Calculated properties

Compound; Space group; System; Functional; Calculated minimum direct band gap [eV]
Cd3ZnS4; P-43m; -; B3LYP; 2.622
Li2CdI4; P-42m; -; DFT-HSE06; 3.658
hexagonal AlCsSi; P6₃/mmc; -; DFT-HSE06; 0.571
SnSc2Se4; R-3m; -; r²SCAN+rVV10; 1.364
tetragonal Ga₂SiTe; I4̄2d; -2% uniaxial strain along [001]; TPSSh; 1.422
monoclinic In₂S₄Te; C2/m; -2.25% biaxial strain in the (001) plane, other dimensions held; HSE06+D3; 2.115
monoclinic AlAs₅GaIn₂Sb; Cm; -; BEEF-vdW; 0.619
trigonal Ce₂N₂Se; P3̄m1; -; DFT-PBEsol; 0.971